According to r²SCAN, Y6CuAu5 [Cmmm] has a formation energy of -0.80 eV/atom.
At the r²SCAN level, tetragonal NbNi8 [I4/mmm] shows a formation energy of -0.10 eV/atom.